## TlNp2S6 in Immm
DFT-r2SCAN results
largest atomic moment: 3.31 μB
magnetisation: 0.00 T
size of the spin polarisation at Fermi level: 0.0 %
lead of parallel spins over the best other order: -91 meV per magnetic atom

## Mg3Co(CN)3 in P63/m
DFT-r2SCAN results
formation energy: -0.17 eV/atom

## Cs4GeI3Br3 in R3c
DFT-r2SCAN results
electronic permittivity by r2SCAN: 3.25

## Li11Si6As5Te22 in C2, gap: HSE06, wavelength: 589, thickness: 30
r²SCAN+rVV10 with independent particles and HSE06's gap, at long wavelengths results
long-wave refractive index by independent particles: 3.61
long-wave birefringence by independent particles: 0.426